First-principles data

crystal	symmetry	system	theory	calculated band gap [eV]	expt.
Ag2CdPbS2Se2	Fmm2	[100]–[010] shear strain: +3.6%	v2-sregTM	0.0	-
RbErTe2	R-3m	-	LDA	0.0	-
ScGaAl2N4	P2/m	-	r2SCAN	2.2	-
MgHg2ZnTe4	P-4m2	in the unit cell of CdHg2ZnTe4	PBEsol	0.3	-
Ga5N2As3	R3m	at p = 3 GPa	HSE03	0.0	-
CaSnP2O8	C2/m	-	DD-RSH-CAM	8.1	-
La3SnO	Pm-3m	-	SCAN	0.0	-
Mo3Ni	Pm-3n	-	TM	0.0	-
Sc6As2PSb3	C2/m	-	HSE12	0.0	-
ZrIr2Zn	Fm-3m	-	r2SCAN	0.0	-
In3AlN3P	P3m1	-	HISS+SOC	0.0	-
ferroelectric LiNbO3	-	-	r2SCAN	4.0	optical gap = 3.8 eV (optical absorption)
Sr3Ag2Zn2P4	P-3m1	-	PBEsol	0.0	-
zinc-blende SiGe	F-43m	-	LAK	1.1	Si0.5Ge0.5 (alloy, amorphous): optical gap = 1.43 eV (film, hydrogenated a-Si,Ge:H, about 50 at.% Ge, magnetron sputtered, Tauc plot)
ScInN2	R-3m	-	revTPSS	1.9	-
InGaB2N4	I-42m	-	TASK	2.9	-